Calculated properties

r2SCAN run on low-density amorphous structure of InGaZnO4 at 5.53 grams per cubic centimetre, In atom (bonded to 5 O; 3.38 Å from the defect) at an O vacancy holding two H (charge 0; as two H on metals; the missing O was bonded to 1 In and 2 Ga; nearest metals Ga at 1.6 Å, In at 2.2 Å, Ga at 2.5 Å, Zn at 2.9 Å and Ga at 3.6 Å) (remark: such values missed their lab check, which had only other elements; a learned potential made the glass) finished: indium-115 quadrupolar coupling C_Q = 160 MHz, asymmetry parameter of the nuclear quadrupole interaction = 0.32